Simulation summary

| Formula | Space group | System | Method | Result |
|---|---|---|---|---|
| InGaAlN3 | Cm | -0.5% biaxial strain in the (001) plane | PET-OMat-S (machine-learned potential) | volume 12.6 Å³ per atom |
| In2GaP2Sb | P3m1 | - | DFT (PBE) | lattice constant a 4.260 Å; lattice constant c 10.59 Å; density 4.822 g/cm³; mean distance to the nearest neighbour 2.581 Å |